First-principles data

H-terminated Ge(111), reaction GeH2(g) + H* → GeH3* (insertion in a surface bond) at a surface Ge atom, periodic surface cell, 1.25 nm² | r2SCAN+rVV10 | TS distance between the two Ge atoms that become bonded: 2.52 Å | d(Ge–H) at the TS (bond formed): 1.72 Å | TS bond length of the Ge–H bond that is cleaved: 1.88 Å | lower bound on the magnitude of the imaginary frequency at the transition state: 279 cm^-1
clean Si(001)-(2×1), reaction GeH4(g) → GeH3* + H* (dissociative adsorption; GeH3 goes to the Ge atom and H to the Si atom) at neighbouring atoms of two dimers in one row (bare Si and bare Ge), periodic surface cell, 2.36 nm² | r2SCAN+rVV10 | TS distance between the two Ge atoms that become bonded: 3.01 Å | d(H–Si) at the TS (bond formed): 1.68 Å | TS bond length of the Ge–H bond that is cleaved: 1.81 Å | lower bound on the magnitude of the imaginary frequency at the transition state: 222 cm^-1